{"formula": "scheelite-type KTcO4", "sg": "I41/a", "experimental value": "formation enthalpy -1035.1 kJ/mol (298 K)", "xc": "r2SCAN+rVV10", "formation enthalpy [eV/atom]": -1.86}
{"formula": "MnTi3Se8", "sg": "R-3m", "xc": "r2SCAN+rVV10", "formation enthalpy [eV/atom]": -1.12}
{"formula": "Hf(CN2)2", "sg": "Pbcn", "xc": "r2SCANh", "formation enthalpy [eV/atom]": -0.63}
{"formula": "Cd11Zn4IrTe16", "sg": "I-42m", "xc": "r2SCAN+rVV10", "formation enthalpy [eV/atom]": -0.42}
{"formula": "SrLa17Sc6O36", "sg": "P1", "xc": "HSE06", "formation enthalpy [eV/atom]": -3.50}
{"formula": "PuMgSb2", "sg": "P4/nmm", "xc": "r2SCAN", "formation enthalpy [eV/atom]": -0.70}
{"formula": "HfNb2C2", "sg": "Immm", "xc": "r2SCAN", "formation enthalpy [eV/atom]": -0.75}
{"formula": "Cu3Au4Al", "sg": "I4/mmm", "xc": "r2SCAN", "formation enthalpy [eV/atom]": -0.16}
{"formula": "zinc-blende BeSe", "sg": "F-43m", "xc": "r2SCAN+rVV10", "formation enthalpy [eV/atom]": -0.94}
{"formula": "TaCoSi", "sg": "Pnma", "xc": "r2SCAN", "formation enthalpy [eV/atom]": -0.68}
{"formula": "ZnAlSiSb3", "sg": "Cm", "xc": "r2SCAN+rVV10", "formation enthalpy [eV/atom]": -0.06}
{"formula": "HfGe2O6", "sg": "Pbcn", "xc": "HSE06", "formation enthalpy [eV/atom]": -2.32}
{"formula": "Sb3AsTe6", "sg": "P2_1/m", "xc": "r2SCAN+D4", "formation enthalpy [eV/atom]": -0.06}
{"formula": "pyrochlore Lu2Ti2O7", "xc": "r2SCAN+rVV10", "formation enthalpy [eV/atom]": -3.67}
{"formula": "Y3InN2", "sg": "P63/mmc", "xc": "LDA", "formation enthalpy [eV/atom]": -1.55}
{"formula": "ordered SnSe0.25S0.75", "sg": "Pm", "xc": "r2SCAN+rVV10", "formation enthalpy [eV/atom]": -0.51}